At the r²SCAN level, the (131) face of Ti₄GaN₂ in #63 shows a surface energy γ of 2.13 J/m^2.
According to r²SCAN, the (011) face of γ-Zn₃(PO₄)₂ in #14 has a surface energy γ of 0.56 J/m^2.
According to r2SCAN+rVV10, the (100) surface of Hg2SiS4 in I-4 has a surface energy γ of 0.63 J/m^2.
At the r2SCAN+rVV10 level, the (102) face of HfNi₃ in #59 (without spin polarization) shows a surface energy γ of 2.62 J/m^2.
According to r²SCAN, the (11-20) face of NaSr₂Ta₃O₉ in #164 has a surface energy γ of 1.36 J/m^2.
At the r²SCAN level, the (01-15) face of Ca₂Al₃Ge in #166 shows a surface energy γ of 0.87 J/m^2.
At the r²SCAN level, the (111) face of VFeAs₂ in #60 shows a surface energy γ of 1.21 J/m^2.
At the r2SCAN+rVV10 level, the (0001) face of InSb₂Se₄ in #166 shows a surface energy γ of 0.17 J/m^2.
According to r²SCAN, the (100) face of Lu₃Ni₆Si₂ in #229 (without spin polarization) has a surface energy γ of 1.94 J/m^2.
According to r²SCAN, the (105) face of Pd₃Al₂ in #139 has a surface energy γ of 1.55 J/m^2.
At the r²SCAN level, the (0001) face of MAX-phase Ti₂GaC shows a surface energy γ of 2.28 J/m^2.
According to r2SCAN+rVV10, the (111) face of ScGe in #63 has a surface energy γ of 1.26 J/m^2.